Simulation summary

PET-OMAD-S (machine-learned potential) predicts that In4AlP4Sb (Imm2) (+1.5% uniaxial strain along [010]) (remark: without LO-TO splitting) has a highest zone-center phonon frequency of 383 cm⁻¹.

DFT (LDA) predicts that SrIrAs (P6_3/mmc) (remark: without LO-TO splitting) has a highest zone-center phonon frequency of 253 cm⁻¹.

DFT (LDA) gives RbZn2BO3Br2 (R32) (remark: without LO-TO splitting) a highest zone-center phonon frequency of 1269 cm⁻¹.

DFT (PBEsol) gives HfGeS4 (I4_1/a) (remark: without LO-TO splitting) a highest zone-center phonon frequency of 397 cm⁻¹.

PET-MAD-S 1.6 (machine-learned potential) predicts that SnHgBe2Te4 (P3m1) (remark: without LO-TO splitting) has a highest zone-center phonon frequency of 434 cm⁻¹.

hybrid DFT (HSE06) gives Mg2Cd2HgTe5 (R3m) (-2.4% biaxial strain in the (0001) plane) (remark: without LO-TO splitting) a highest zone-center phonon frequency of 283 cm⁻¹.

DFT (r2SCAN) predicts that Zn2HfO4 (C2/m) (-0.5% biaxial strain in the (010) plane) (remark: without LO-TO splitting) has a highest zone-center phonon frequency of 743 cm⁻¹.

DFT (r2SCAN) predicts that Sn3Se2Te (C2/c) (remark: without LO-TO splitting) has a highest zone-center phonon frequency of 131 cm⁻¹.

PET-MAD-S 1.6 (machine-learned potential) predicts that V4AuSiC2 (P-6m2) (remark: without LO-TO splitting) has a highest zone-center phonon frequency of 681 cm⁻¹.

hybrid DFT (HSE06) gives InAuSn (F-43m) (remark: without LO-TO splitting) a highest zone-center phonon frequency of 113 cm⁻¹.

HSE12s predicts that LaZnGa2 (R-3m) (remark: without LO-TO splitting) has a highest zone-center phonon frequency of 201 cm⁻¹.

PET-MAD-S 1.6 (machine-learned potential) gives beta-WB (Cmcm) (-0.5% uniaxial strain along [001]) (remark: without LO-TO splitting) a highest zone-center phonon frequency of 667 cm⁻¹.

hybrid DFT (HSE06) predicts that CuGePSe (R3m) (on the lattice of CuGePS) (remark: without LO-TO splitting) has a highest zone-center phonon frequency of 427 cm⁻¹.

hybrid DFT (HSE06) gives MgSr2Zn (Fm-3m) (remark: without LO-TO splitting) a highest zone-center phonon frequency of 164 cm⁻¹.

SevenNet-l3i5 (machine-learned potential) predicts that Ti2Ru3Al (P4/mmm) (remark: without LO-TO splitting) has a highest zone-center phonon frequency of 399 cm⁻¹.

DFT (LDA) gives InGaSe2I2 (Cm) (+0.75% biaxial strain in the (010) plane) (remark: without LO-TO splitting) a highest zone-center phonon frequency of 260 cm⁻¹.